| crystal | space group | system | functional | remark | result |
|---|---|---|---|---|---|
| PtS2 | P-3m1 | sheet, 3 layers | PBE | - | electron affinity (EA) 4.83 eV |
| tetragonal TaVC2 | #123 | - | LDA | doubtful: it includes the strain energy of another functional's geometry | ΔEf -0.54 eV/atom |
| rhombohedral GaAlN2 | #160 | (11-20) facet, thickness t = 9.4 Å | LAK | doubtful: it includes the strain energy of another functional's geometry | surface energy σ 2.21 J/m^2 |
| spinel ZnCr2Se4 | - | V_{Se}^0, 28-atom supercell | PBE | doubtful: the moment doesn't fit the electron count, so bands are partly filled on this k-mesh | calculated E_gap (HOMO-LUMO) 0.000 eV |
| γ-brass Au5Cd8 | - | Ag_{Au} (13-fold site), 1 out of 10 | PBE | - | substitution energy 0.15 eV |
| monoclinic TiGeSi | #15 | (001) facet, thickness t = 8.6 Å | LDA | - | work function Φ 4.10 eV |
| hexagonal NbMoB4 | #191 | - | PBEsol | - | DOS near EF (about ±0.2 eV) 0.399 states/eV per atom; Voigt–Reuss–Hill shear modulus 193.5 GPa; E_VRH 481.1 GPa; elastic stiffness coefficient c11 610.4 GPa; elastic stiffness coefficient c12 144.1 GPa; elastic stiffness coefficient c13 213.2 GPa |
| tetragonal TiNbN2 | #141 | (001) facet, thickness t = 10.7 Å | optB88-vdW | - | DOS near EF (about ±0.2 eV) 0.461 states/eV per atom |